Calculated properties

When F-43m GaP(110) on F-43m SiGe(110) is calculated with r2SCAN+rVV10, the reversible work per unit area to separate the interface into two free surfaces is 2.57 J m-2, the minimum film–substrate interatomic distance is 2.28 angstrom and the interface dipole Δ is -0.14 eV.
We ran r2SCAN+rVV10 on orthorhombic Ag₂GeS₃ (100)/monoclinic HfO₂ (111̄) and found that its work per unit area to separate the interface into two free surfaces is 0.44 J m-2, its shortest distance across the interface is 2.34 angstrom and its interface dipole Δ is 0.36 eV.
We ran r2SCAN+rVV10 on Pmmn Ag3Sn(100) on I4/mcm Hf2Ge(112) and found that its work per unit area to separate the interface into two free surfaces is 2.68 J m-2, its shortest distance across the interface is 2.67 angstrom and its work function of Ag₃Sn minus that of Hf₂Ge is 1.25 eV.
When cubic V₃Sb (100)/cubic NbO (100) is calculated with r2SCAN+rVV10, the work per unit area to separate the interface into two free surfaces is 3.90 J m-2, the shortest distance across the interface is 2.00 angstrom and the work function of V₃Sb minus that of NbO is 0.38 eV.
When the Ba (110)/Ni₂Si (210) (Co2Si structure) interface is calculated with r2SCAN+rVV10, the reversible work per unit area to separate the interface into two free surfaces is 2.10 J m-2, the interfacial work of adhesion (bounded above by 2γ of the metal) is 0.80 J m-2, the equilibrium contact angle is 0 deg and the metal–substrate distance is 2.36 angstrom.
We ran r2SCAN+rVV10 on Pd(001) on SrVO3(110) (cubic perovskite structure) and found that its reversible work per unit area to separate the interface into two free surfaces is 1.37 J m-2, its interfacial work of adhesion (bounded above by 2γ of the metal) is 1.37 J m-2, its equilibrium contact angle is 110 deg and its metal–substrate distance is 1.64 angstrom.
When orthorhombic BaAg₂ (011)/α-MoGe₂ (001) is calculated with r2SCAN+rVV10, the work per unit area to separate the interface into two free surfaces is 1.64 J m-2, the shortest distance across the interface is 2.68 angstrom and the work function of BaAg₂ minus that of MoGe₂ is -2.97 eV.
We ran r2SCAN+rVV10 on zinc-blende AlSb (110)/tetragonal CdSnAs₂ (110), fit 4 and found that its reversible work per unit area to separate the interface into two free surfaces is 0.88 J m-2, its minimum film–substrate interatomic distance is 2.44 angstrom and its interface dipole Δ is -0.01 eV.